DFT results

rhombohedral Ca1 Ga4 Ni1 Rh2 [R-3m, rhombohedral] by r²SCAN → width of hyperbolic range 0.00 eV, mean interband ε2 from 800 to 2500 nm 29
monoclinic Ca2 Pd2 Si1 [C2/c, monoclinic] by r²SCAN → width of hyperbolic range 0.00 eV, mean interband ε2 from 800 to 2500 nm 25
tetragonal Mg1 Pd3 Zr2 [P4/mmm, tetragonal] by r²SCAN → width of hyperbolic range 0.00 eV, mean interband ε2 from 800 to 2500 nm 39
hexagonal B2 Rh3 Tm1 [P6/mmm, hexagonal] by r²SCAN → width of hyperbolic range 0.00 eV, mean interband ε2 from 800 to 2500 nm 32
tetragonal Ga8 Ni1 Zr2 [P4/mmm, tetragonal] by r²SCAN → width of hyperbolic range 0.00 eV, mean interband ε2 from 800 to 2500 nm 51
tetragonal In1 Pt1 Si1 [P4/nmm, tetragonal] by r²SCAN → width of hyperbolic range 0.00 eV, mean interband ε2 from 800 to 2500 nm 24
Zr4AuGe [P4/mcc] by r²SCAN → width of hyperbolic range 0.00 eV, mean interband ε2 from 800 to 2500 nm 41
tetragonal As4 Cu3 Pd1 Sr2 [P-4m2, tetragonal] by r²SCAN → width of hyperbolic range 0.00 eV, mean interband ε2 from 800 to 2500 nm 31
V2Co9Ga [P4/mmm] by r²SCAN → width of hyperbolic range 0.00 eV, mean interband ε2 from 800 to 2500 nm 57
tetragonal Mo4 Ti1 V5 [P4/mmm, tetragonal] by r²SCAN → width of hyperbolic range 0.00 eV, mean interband ε2 from 800 to 2500 nm 56
tetragonal Ca2 La1 Zn2 [P4/mbm, tetragonal] by r²SCAN → width of hyperbolic range 0.00 eV, mean interband ε2 from 800 to 2500 nm 31
orthorhombic Ba3 In3 Pd2 [Cmcm, orthorhombic] by r²SCAN → width of hyperbolic range 0.00 eV, mean interband ε2 from 800 to 2500 nm 31
Sc3Pt4Al [P4/mmm] by r²SCAN → width of hyperbolic range 0.00 eV, mean interband ε2 from 800 to 2500 nm 28
orthorhombic Ag2 La1 [Cmcm, orthorhombic] by r²SCAN → width of hyperbolic range 0.00 eV, mean interband ε2 from 800 to 2500 nm 29
ScIrIn5 [P4/mmm] by r²SCAN → width of hyperbolic range 0.00 eV, mean interband ε2 from 800 to 2500 nm 32
orthorhombic Ag7 Ga5 La1 [Imm2, orthorhombic] by r²SCAN → width of hyperbolic range 0.00 eV, mean interband ε2 from 800 to 2500 nm 69